Computed values

Hf2PdSi2 (#127)
functional: SevenNet-l3i5 (machine-learned potential)
cell volume per atom: 16.7 A^3/atom

MoIrNi (#11)
functional: r2SCAN
cell volume per atom: 13.4 A^3/atom